Calculated properties

transition-state theory on r2SCAN-D4//PBE0-D3(BJ) gives the gas-phase reaction GeH3(hmds) → GeH2 + SiMe3(NHSiMe3) (hmds: bis(trimethylsilyl)amido) (remark: not checked against measurements) a common logarithm of the unimolecular rate coefficient in the high-pressure limit (s⁻¹), 200 °C of -9.9, a common logarithm of the unimolecular rate coefficient in the high-pressure limit (s⁻¹), 300 °C of -5.8 and a common logarithm of the unimolecular rate coefficient in the high-pressure limit (s⁻¹), 400 °C of -3.0. transition-state theory on ωB97M(2)//PBE0-D3(BJ) predicts that the gas-phase reaction Zr(OEt)4 → Zr(OH)(OEt)3 + C2H4 (remark: not checked against measurements) has a common logarithm of the unimolecular rate coefficient in the high-pressure limit (s⁻¹), 200 °C of -16.4, a common logarithm of the unimolecular rate coefficient in the high-pressure limit (s⁻¹), 300 °C of -11.0 and a common logarithm of the unimolecular rate coefficient in the high-pressure limit (s⁻¹), 400 °C of -7.2. transition-state theory on r2SCAN-D4//PBE0-D3(BJ) predicts that the gas-phase reaction Al(OiPr)3 → AlH(OiPr)2 + Me2CO (remark: not checked against measurements; the saddle lies below the separated products) has a common logarithm of the unimolecular rate coefficient in the high-pressure limit (s⁻¹), 200 °C of -0.3, a common logarithm of the unimolecular rate coefficient in the high-pressure limit (s⁻¹), 300 °C of 2.3 and a common logarithm of the unimolecular rate coefficient in the high-pressure limit (s⁻¹), 400 °C of 4.2. transition-state theory on r2SCAN-D4//PBE0-D3(BJ) gives the gas-phase reaction GaH2(NiPr2) → GaH3 + iPrN=CMe2 (remark: not checked against measurements; the saddle lies below the separated products) a common logarithm of the unimolecular rate coefficient in the high-pressure limit (s⁻¹), 200 °C of 0.1, a common logarithm of the unimolecular rate coefficient in the high-pressure limit (s⁻¹), 300 °C of 2.5 and a common logarithm of the unimolecular rate coefficient in the high-pressure limit (s⁻¹), 400 °C of 4.1.